{"formula": "amorphous HfO2 on amorphous SiO2", "case": "mean line of the regular O atoms inside the amorphous SiO2 in a stack", "xc": "PBEsol ΔSCF on HSE06 geometries", "remark": "one small model of the interface; includes this model's interface dipole", "binding energy (BE) of oxygen 1s electrons referred to the top of the valence band of amorphous HfO2, calibrated using one measured line [eV]": 530.39}